DFT results

HCl adsorbed on fluorinated MgO(111), with 13.1 bridging F per nm², coverage 1.09 per nm², intact by RPBE-D3//r²SCAN+rVV10 (remark: not checked against measurements) => binding energy to the surface (negative if bound) -0.17 eV
MoOBr2 on a tetragonal MoSi2(110) surface terminated by both Mo and Si atoms by rev-vdW-DF2 (remark: this method missed its lab check) => ΔE_ads (negative for stable adsorption) -4.86 eV, formation energy w.r.t. Mo(s) + HBr(g) + H2O(g) + H2(g) -3.94 eV
RuO4 adsorption complex on Si0.5Ge0.5(100)-(2x1) at an hydrogen coverage of one atom per dimer atom, undissociated, 0.82 molecules/nm² by RPBE-D3//r²SCAN+rVV10 (remark: not checked against measurements; the gap nearly closes, so it's sensitive to the cell and method; one random arrangement of the alloy; at best metastable, as a reacted form is lower in r2SCAN+rVV10; a bond of the surface opens) => binding energy to the surface (negative if bound) -2.67 eV
adsorbed Mo(CO)6 on TMS-capped α-cristobalite SiO2(101), 2.4 O-TMS/nm² and 2.4 OH/nm², undissociated, 0.61 molecules/nm² by r²SCAN+rVV10 (remark: not checked against measurements; one of several forms of this termination) => binding energy to the surface (negative if bound) -0.50 eV
Si(OEt)4 adsorbed on amorphous InGaZnO4 with 6.9 OH per nm², undissociated, 0.86 molecules/nm² by ωB97M-V//r²SCAN+rVV10 (remark: not checked against measurements; partly dissociated, with a bond stretched by over 18%; one small patch, and a learned potential made the glass; the surface is metastable, as it has a lower form; a bond of the surface opens) => binding energy to the surface (negative if bound) -1.84 eV
Si(100)-(2×1) with one H on each dimer atom and adsorbed NH3, undissociated, 0.85 molecules/nm² by RPA@PBEsol//r²SCAN+rVV10 (remark: not checked against measurements) => binding energy to the surface (negative if bound) -0.18 eV
adsorption system of HO2 on hydroxylated Al2O3(0001) (α phase), 15.3 bridging OH nm^-2, undissociated, 0.73 molecules/nm² by rev-vdW-DF2//r²SCAN+rVV10 (remark: not checked against measurements) => binding energy to the surface (negative if bound) -0.97 eV
SiF4 on a distorted clean cubic TaN(100) surface, undissociated, 0.65 molecules/nm² by rev-vdW-DF2 (remark: the same calculation in r2SCAN+rVV10 missed its lab check; partly dissociated, with a bond stretched by over 18%; the thin slab distorts; the surface is metastable, as it has a lower form) => binding energy to the surface (negative if bound) -1.67 eV
aniline adsorbed on hydroxylated bixbyite Y2O3(111), with 3.1 bridging OH per nm², undissociated, 0.52 molecules/nm² by ωB97M-V//r²SCAN+rVV10 (remark: not checked against measurements; a bond of the surface opens) => binding energy to the surface (negative if bound) -1.47 eV
InMe3 adsorbed on β-Si3N4(0001) with 6.0 OH and 6.0 NH per nm², undissociated, 0.67 molecules/nm² by HSE06-D3//r²SCAN+rVV10 (remark: not checked against measurements; the surface is metastable, as it has a lower form) => binding energy to the surface (negative if bound) -0.85 eV
Ta(NMe2)5 adsorbed on hydroxylated monoclinic HfO2(-111), with 2.3 terminal OH and 2.3 bridging OH per nm², undissociated, 0.76 molecules/nm² by HSE06-D3//r²SCAN+rVV10 (remark: not checked against measurements; at best metastable, as a reacted form is lower in r2SCAN+rVV10) => binding energy to the surface (negative if bound) -1.71 eV
HCl adsorbed on graphite(0001), undissociated, 0.77 molecules/nm² by rev-vdW-DF2//r²SCAN+rVV10 (remark: not checked against measurements) => binding energy to the surface (negative if bound) -0.16 eV
TiBr4 adsorbed on clean Ge(100)-(2×2), primitive cell, buckled dimers, undissociated, 0.78 molecules/nm² by RPBE-D3//r²SCAN+rVV10 (remark: the same calculation in r2SCAN+rVV10 missed its lab check) => binding energy to the surface (negative if bound) -1.10 eV
H2S adsorbed on 4H-SiC(0001), with one OH on each top Si atom, coverage 1.02 per nm², intact by ωB97M-V//r²SCAN+rVV10 (remark: not checked against measurements; an idealized termination) => binding energy to the surface (negative if bound) -0.22 eV
SiCl3I on the Co/Si-terminated (100) surface of CoSi by r²SCAN+rVV10//rev-vdW-DF2 (remark: the same calculation in rev-vdW-DF2 missed its lab check; the slab's lower magnetic state isn't used) => ΔE_ads (negative for stable adsorption) -1.15 eV, reaction energy of formation from gaseous HCl, SiH4, HI and H2 -4.29 eV
C2H6 on the Hf/N-terminated (100) surface of HfN by optB88-vdW//rev-vdW-DF2 (remark: the same calculation in rev-vdW-DF2 missed its lab check; the program warned about an electronic state) => ΔE_ads (negative for stable adsorption) -0.36 eV, formation energy w.r.t. CH4(g) + H2(g) 0.36 eV